Calculated properties

formula & space group & method & remark & highest-frequency Γ mode without LO–TO splitting [cm⁻¹] \\
\hline
iron tantalum oxide FeTaO$_{4}$ & P2/c & r²SCAN+U & without LO-TO splitting & 823 \\